First-principles data

TiIrGe in No. 216; r2SCAN; energy of formation: -0.73 eV/atom